DFT results

## Br1 Ca1 Cl1 I2 Rb2 (Immm, #71)
r2SCAN results
remark: doubtful: the cell and its end members may not have kept one structure
energy of mixing from Rb2CaCl2I2 and Rb2CaBr2I2 in the I4/mmm structure: 0.712 meV/atom